First-principles data

Ba2Cu6P3(10-10) surface (P-62m), 20.0 Å slab
functional: BEEF-vdW
remark: doubtful: the cells may differ in a second way, such as a distortion that only some of them made, so their differences needn't come from the stated change
E_vac − E_F: 2.90 eV

MgWPt2 (P4/mmm), point defect Pt_Mg×, 32-atom supercell, elemental reference states
functional: rVV10
remark: doubtful: it includes the strain energy of another functional's geometry
formation energy: 0.13 eV